## stillwellite-type BaBAsO5, (10-10) surface plane
DD-RSH-CAM, as a correction to r2SCAN results
ionization energy (IE) calculated with the DD-RSH-CAM hybrid functional: 9.73 eV
electron affinity χ calculated with DD-RSH-CAM: 1.46 eV

## Cd(OH)F (space group Pmn2_1, no. 31), (010) surface plane
DD-RSH-CAM, as a correction to r2SCAN+rVV10 results
ionization energy (IE) calculated with the DD-RSH-CAM hybrid functional: 9.59 eV
electron affinity χ calculated with DD-RSH-CAM: 3.39 eV

## cubic perovskite BaSnO3, (100) surface plane
DD-RSH-CAM, as a correction to r2SCAN+rVV10 results
remark: from the mean of two faces 2.0 eV apart
ionization energy (IE) calculated with the DD-RSH-CAM hybrid functional: 6.40 eV
electron affinity χ calculated with DD-RSH-CAM: 2.55 eV
observed: BaSnO3 (Pm-3m): ionisation energy = 7.01 eV, electron affinity = 3.91 eV

## KLi2SbS4 (space group I-42m, no. 121), (101) surface plane
DD-RSH-CAM, as a correction to r2SCAN+rVV10 results
remark: about 1.4 eV more on a face of like energy
ionization energy (IE) calculated with the DD-RSH-CAM hybrid functional: 6.24 eV
electron affinity χ calculated with DD-RSH-CAM: 1.93 eV

## BeAl2SiN4 (space group Pc), (010) surface
DD-RSH-CAM, as a correction to r2SCAN+rVV10 results
ionization energy (IE) calculated with the DD-RSH-CAM hybrid functional: 7.32 eV
electron affinity χ calculated with DD-RSH-CAM: -0.15 eV

## KAlTe2 (space group I4/mcm, no. 140), (110) surface plane
DD-RSH-CAM, as a correction to r2SCAN+rVV10 results
remark: about 2.2 eV more on a face of like energy
ionization energy (IE) calculated with the DD-RSH-CAM hybrid functional: 3.90 eV
electron affinity χ calculated with DD-RSH-CAM: 1.05 eV

## Ag2CdSiTe4 (space group I-42m), (001) surface
DD-RSH-CAM, as a correction to r2SCAN+rVV10 results
ionization energy (IE) calculated with the DD-RSH-CAM hybrid functional: 5.13 eV
electron affinity χ calculated with DD-RSH-CAM: 3.81 eV

## tetragonal BaO2 (space group I4/mmm), (001) surface, against: CdTe
DD-RSH-CAM, as a correction to r2SCAN+rVV10 results
ionization energy (IE) calculated with the DD-RSH-CAM hybrid functional: 6.68 eV
electron affinity χ calculated with DD-RSH-CAM: 1.02 eV

## zincblende MgTe, (110) surface plane
DD-RSH-CAM, as a correction to r2SCAN+rVV10 results
ionization energy (IE) calculated with the DD-RSH-CAM hybrid functional: 6.73 eV
electron affinity χ calculated with DD-RSH-CAM: 2.64 eV

## ZnGa2GeN4 (space group Pmn2_1, no. 31), (110) surface plane, against: GaN
DD-RSH-CAM, as a correction to r2SCAN+rVV10 results
ionization energy (IE) calculated with the DD-RSH-CAM hybrid functional: 6.78 eV
electron affinity χ calculated with DD-RSH-CAM: 3.03 eV

## TlBO3 (space group R-3c), (10-14) surface
DD-RSH-CAM, as a correction to r2SCAN+rVV10 results
ionization energy (IE) calculated with the DD-RSH-CAM hybrid functional: 8.72 eV
electron affinity χ calculated with DD-RSH-CAM: 5.33 eV

## Mg5Te4Se (space group P3m1), (10-10) surface
DD-RSH-CAM, as a correction to r2SCAN+rVV10 results
ionization energy (IE) calculated with the DD-RSH-CAM hybrid functional: 6.67 eV
electron affinity χ calculated with DD-RSH-CAM: 3.29 eV

## anti-K2NiF4-type Ba4Bi2O, (100) surface plane
DD-RSH-CAM, as a correction to r2SCAN results
remark: the crystal distorts in a learned potential
ionization energy (IE) calculated with the DD-RSH-CAM hybrid functional: 2.95 eV
electron affinity χ calculated with DD-RSH-CAM: 1.82 eV

## In2AlP3 (space group Imm2, no. 44), (010) surface plane, against: InP
DD-RSH-CAM, as a correction to r2SCAN results
ionization energy (IE) calculated with the DD-RSH-CAM hybrid functional: 5.74 eV
electron affinity χ calculated with DD-RSH-CAM: 3.52 eV

## Sr2Pb3O8 (space group C2/m, no. 12), (100) surface plane
DD-RSH-CAM, as a correction to r2SCAN results
ionization energy (IE) calculated with the DD-RSH-CAM hybrid functional: 5.39 eV
electron affinity χ calculated with DD-RSH-CAM: 1.72 eV

## LiBC (space group P6_3/mmc, no. 194), (11-20) surface plane
DD-RSH-CAM, as a correction to r2SCAN results
remark: about 0.9 eV more on a face of like energy
ionization energy (IE) calculated with the DD-RSH-CAM hybrid functional: 4.17 eV
electron affinity χ calculated with DD-RSH-CAM: 2.53 eV

## BaGeSi3O9 (space group P-6c2), (11-20) surface
DD-RSH-CAM, as a correction to r2SCAN+rVV10 results
ionization energy (IE) calculated with the DD-RSH-CAM hybrid functional: 11.05 eV
electron affinity χ calculated with DD-RSH-CAM: 2.56 eV

## BeB2C2 (space group Pmmn, no. 59), (010) surface plane, atoms: as cut
DD-RSH-CAM, as a correction to r2SCAN results
ionization energy (IE) calculated with the DD-RSH-CAM hybrid functional: 3.32 eV
electron affinity χ calculated with DD-RSH-CAM: 2.05 eV

## Na2Mg(CO3)2 (space group R-3, no. 148), (0001) surface plane
DD-RSH-CAM, as a correction to r2SCAN+rVV10 results
ionization energy (IE) calculated with the DD-RSH-CAM hybrid functional: 8.19 eV
electron affinity χ calculated with DD-RSH-CAM: -1.85 eV

## TlMgF3 (space group Pm-3m, no. 221), (100) surface plane
DD-RSH-CAM, as a correction to r2SCAN+rVV10 results
ionization energy (IE) calculated with the DD-RSH-CAM hybrid functional: 7.21 eV
electron affinity χ calculated with DD-RSH-CAM: 0.60 eV

## CaNbO4 (space group P-1, no. 2), (110) surface plane
DD-RSH-CAM, as a correction to r2SCAN+rVV10 results
ionization energy (IE) calculated with the DD-RSH-CAM hybrid functional: 8.34 eV
electron affinity χ calculated with DD-RSH-CAM: 1.97 eV

## Hg2CdSe2S (space group Cmc2_1, no. 36), (100) surface plane
DD-RSH-CAM, as a correction to r2SCAN+rVV10 results
ionization energy (IE) calculated with the DD-RSH-CAM hybrid functional: 6.09 eV
electron affinity χ calculated with DD-RSH-CAM: 5.20 eV

## scheelite-type BaWO4, (001) surface plane
DD-RSH-CAM, as a correction to r2SCAN+rVV10 results
ionization energy (IE) calculated with the DD-RSH-CAM hybrid functional: 9.34 eV
electron affinity χ calculated with DD-RSH-CAM: 1.03 eV

## BiGaO3 (space group Pcca, no. 54), (010) surface plane
DD-RSH-CAM, as a correction to r2SCAN+rVV10 results
remark: about 1.7 eV more on a face of like energy
ionization energy (IE) calculated with the DD-RSH-CAM hybrid functional: 5.87 eV
electron affinity χ calculated with DD-RSH-CAM: 2.05 eV